Computed values

tetragonal SrTiO3(001) (SrO termination), clean at the outset, after O→F exchange of 9.9 O per nm² with 2 F per O removed, 1.21 nm² surface cell / HSE06//r²SCAN+rVV10 (remark: a rebuilt layer, which a real surface needn't reach) / VBM of the upper half of the slab vs. vacuum: -6.45 eV / lowest empty level of the top half of the slab, measured from vacuum: -2.33 eV